| Compound | Symmetry | System | Theory | Remark | Result |
|---|---|---|---|---|---|
| GeSi₃C₃Sn | Pmm2, orthorhombic | +3% uniaxial strain along [100], other dimensions held | DFT (PBE) | doubtful | strain energy 10.63 meV/atom |
| Ni₄PdPtFe₂ | Amm2, orthorhombic | -0.5% uniaxial strain along [001] | EAM (force field) | - | strain energy 0.075 meV/atom; uniaxial stress (+ tensile, − compressive) -0.376 GPa |
| antifluorite dimagnesium carbide | - | -1.2% uniaxial strain along [001] | PET-MAD-S 1.6+D3(BJ) (machine-learned potential) | - | strain energy 1.776 meV/atom; uniaxial stress (+ tensile, − compressive) -3.525 GPa |
| ordered Mg₀.₂₅Zn₀.₇₅O | Amm2, orthorhombic | -1% uniaxial strain along [100] | PET-OMAD-S (machine-learned potential) | - | strain energy 0.471 meV/atom; uniaxial stress (+ tensile, − compressive) -1.204 GPa |
| Ni₄PdCo₂ | R3̄m, rhombohedral | -1.2% biaxial strain in the (0001) plane | EAM (force field) | - | strain energy 3.766 meV/atom; mean in-plane normal stress in the tension-positive convention -4.459 GPa |
| MoW₃Se₆Te₂ | Pmm2, orthorhombic | -2% uniaxial strain along [001] | PBE+D3(BJ) | - | strain energy 4.684 meV/atom; uniaxial stress (+ tensile, − compressive) -3.566 GPa |
| magnesium sulphide | P6₃mc, hexagonal | +2.4% biaxial strain in the (0001) plane, other dimensions held | PBE+D3 | - | strain energy 10.84 meV/atom; mean in-plane normal stress in the tension-positive convention 2.966 GPa |
| FePI | Pmn21 | +2% uniaxial strain along [010], other dimensions held | revPBE | - | strain energy 2.417 meV/atom; uniaxial stress (+ tensile, − compressive) 1.845 GPa |